DFT results

Task: estimate the PBEsol result for Sc5Ag4In (P4/mmm) (+2.25% biaxial strain in the (001) plane).
Answer: volume 20.1 Å³ per atom

Task: estimate the MACE-MPA-0 (machine-learned potential) result for Sn3Bi2P6 (#160).
Answer: E_form 0.08 eV/atom

Q: What does r2SCAN give for Cu4PtU (#216)?
A: The shear modulus (VRH average) is 70.31 GPa, the modulus of elasticity (Hill average) is 186.6 GPa, the elastic tensor component C11 is 268.5 GPa, the elastic tensor component C12 is 135.8 GPa and the elastic tensor component C44 is 73.05 GPa.

Task: estimate the SevenNet-0 (machine-learned potential) result for Sn2Zn2Sr3 (#71).
Answer: volume 31.5 Å³ per atom

Q: What does r2SCAN give for Cs2GeCl5Br (I4mm)?
A: The average electron effective mass is 0.62 m_e.

Task: estimate the r2SCAN result for CuTbAs2 (#129) ((001) biaxial strain, ε = -0.75%).
Answer: density of states N(E) averaged over approximately EF ± 0.2 eV 1.222 states/eV per atom, spin polarization ratio near the Fermi energy -82.26 %, largest atomic spin magnetic moment 5.993 μ_B, energy difference ΔE with respect to the unstrained lattice 1.259 meV atom⁻¹ and average of the two in-plane principal stresses (tension taken as positive) -1.415 GPa

Q: What does PBEsol give for Al2Ni (#12) ((100) biaxial strain, ε = -1.5%)?
A: The volume is 13.1 Å³ per atom.

Task: estimate the r2SCAN result for C4H7I2NS2 (#9) (ε = +2.4% along [010], all other strain components zero) (remark: without LO-TO splitting).
Answer: top zone-centre optical mode 3154 cm-1